Calculated properties

ZnSe:Cl (F-43m, [Cl] = 1.4×10²¹ cm⁻³, 6.25% of the Se sublattice), periodic array of neutral dopants, at the undoped r2SCAN lattice, no spin-orbit coupling | r²SCAN (remark: the same calculation in HSE06 missed its lab check) | calculated bandgap shift of the undoped host with the same number of added electrons and a uniform compensating background -0.029 eV
2H polytype of WSe2 (P63/mmc) with antimony replacing 6.25% of the selenium (2.0×10²¹ dopant atoms per cm³), bulk layered crystal, periodic array of neutral dopants, at the undoped r2SCAN+rVV10 lattice, no spin-orbit coupling | r2SCAN on r2SCAN+rVV10 geometries (remark: the same calculation in HSE06 missed its lab check) | calculated bandgap shift of the undoped host with the same number of holes and a uniform compensating background 0.015 eV
InAs (F-43m) with Ca on 6.25% of the In sites (1.1×10²¹ cm⁻³), periodic array of neutral dopants, at the undoped r2SCAN+rVV10 lattice, no spin-orbit coupling | TASK on r2SCAN geometries (remark: the same calculation in HSE06 missed its lab check) | calculated bandgap shift of the undoped host with the same number of holes and a uniform compensating background 0.024 eV | blue shift of the absorption edge of the undoped host at the same hole concentration in jellium 0.595 eV | optical mass m_opt with the acceptors replaced by host atoms and jellium at the same hole count 0.490 mₑ | unscreened free-carrier plasma energy of the dopant-free host under p-type jellium doping to the same carrier concentration 1.77 eV
hexagonal InN (P63mc) in which Sn substitutes for 1.39% of the In (dopant concentration 4.5×10²⁰ cm⁻³), periodic array of neutral dopants, at the undoped r2SCAN lattice, no spin-orbit coupling | TASK on r2SCAN geometries (remark: the same calculation in HSE06 missed its lab check) | calculated bandgap shift of the undoped host with the same number of added electrons and a uniform compensating background -0.024 eV | upward shift of the absorption onset energy (pristine host, same electron density, uniform neutralising background) 1.263 eV | optical effective mass for the same electron doping modelled by a uniform neutralising background instead of dopants 0.307 mₑ | unscreened Drude plasma energy with the dopants replaced by jellium at the same free-electron density 1.41 eV
AlAs (F-43m) with C replacing 3.12% of the As atoms (6.8×10²⁰ cm⁻³), periodic array of neutral dopants, at the undoped r2SCAN lattice, no spin-orbit coupling | r²SCAN (remark: the same calculation in HSE06 missed its lab check) | calculated bandgap shift of the undoped host with the same number of holes and a uniform compensating background 0.025 eV | optical mass m_opt with the acceptors replaced by host atoms and jellium at the same hole count 0.554 mₑ | unscreened free-carrier plasma energy of the dopant-free host under p-type jellium doping to the same carrier concentration 1.30 eV
c-BN:Sn (F-43m) with Sn_B on 6.25% of B sites, 5.3×10²¹ cm⁻³, periodic array of neutral dopants, at the undoped r2SCAN lattice, no spin-orbit coupling | r²SCAN (remark: the same calculation in HSE06 missed its lab check) | calculated bandgap shift of the undoped host with the same number of added electrons and a uniform compensating background -0.047 eV | optical effective mass for the same electron doping modelled by a uniform neutralising background instead of dopants 0.478 mₑ | unscreened Drude plasma energy with the dopants replaced by jellium at the same free-electron density 3.91 eV
AlSb (F-43m) with Ge replacing 3.12% of the Sb atoms (5.4×10²⁰ cm⁻³), periodic array of neutral dopants, at the undoped r2SCAN+rVV10 lattice, no spin-orbit coupling | TASK on r2SCAN geometries (remark: the same calculation in HSE06 missed its lab check) | calculated bandgap shift of the undoped host with the same number of holes and a uniform compensating background 0.019 eV | optical mass m_opt with the acceptors replaced by host atoms and jellium at the same hole count 0.410 mₑ | unscreened free-carrier plasma energy of the dopant-free host under p-type jellium doping to the same carrier concentration 1.34 eV
ZnTe (F-43m) with As replacing 1.56% of the Te atoms (2.8×10²⁰ cm⁻³), periodic array of neutral dopants, at the undoped r2SCAN+rVV10 lattice, no spin-orbit coupling | r²SCAN (remark: the same calculation in HSE06 missed its lab check) | calculated bandgap shift of the undoped host with the same number of holes and a uniform compensating background 0.005 eV | blue shift of the absorption edge of the undoped host at the same hole concentration in jellium 0.203 eV | optical mass m_opt with the acceptors replaced by host atoms and jellium at the same hole count 0.510 mₑ | unscreened free-carrier plasma energy of the dopant-free host under p-type jellium doping to the same carrier concentration 0.867 eV